First-principles data

crystal	space group	system	functional	result
L10 NiFe	P4/mmm	Cu substituting for Ni, 12.5% Cu	DFT-PBEsol	electronic density of states near the Fermi level (within about 0.4 eV) 0.806 states/eV per atom; degree of spin polarisation around EF -34.03 %; cell spin magnetic moment 24.85 μB; maximum local spin moment 2.540 μB
Hf₂Zr₂NbN₅	R3m	P_N center (next to 3 Hf and 3 Nb), on 1 of 20 sublattice sites	DFT-PBE	electronic density of states near the Fermi level (within about 0.4 eV) 0.325 states/eV per atom